Calculations on Al3GaAs4 (P-43m, no. 215) with PW91 yield a formation energy of -0.48 eV per atom. Calculations on ZrSi2N4 (Imma, no. 74) with PET-OMAD-S (machine-learned potential) yield a formation energy of -1.00 eV per atom. With PBE, we obtain for BiSb3Se3Te3 (Cm, no. 8) a formation energy of -0.21 eV per atom. Calculations on LiLaSnP2 (Pmmm, no. 47) with PET-OMAD-S (machine-learned potential) yield a formation energy of -0.74 eV per atom. With r2SCAN+D3(BJ), we obtain for ilmenite potassium metaantimonate (remark: doubtful: it includes the strain energy of another functional's geometry) a formation energy of -1.89 eV per atom. Calculations on K2PbP3 (R-3m, no. 166) with PET-OMat-S (machine-learned potential) yield a formation energy of 0.03 eV per atom. With PBE, we obtain for TiIrSi2 (P21/m, no. 11) (remark: doubtful: it includes the strain energy of another functional's geometry) a formation energy of -0.60 eV per atom. Calculations on InGaAlN3 (P21, no. 4) with r2SCAN (remark: doubtful: it includes the strain energy of another functional's geometry) yield a formation energy of -0.75 eV per atom. Calculations on a sheet of W2MoTeS3Se2 with WC (remark: doubtful: it includes the strain energy of another functional's geometry) yield a formation energy of -0.69 eV per atom. With revPBE, we obtain for YSc4N5 (C2/m, no. 12) (remark: doubtful: it includes the strain energy of another functional's geometry) a formation energy of -1.92 eV per atom. With LDA, we obtain for WMo6C7 (P-6m2) (remark: doubtful: it includes the strain energy of another functional's geometry) a formation energy of -0.23 eV per atom. Calculations on YScInN3 (C2/m) with PBEsol yield a formation energy of -1.23 eV per atom.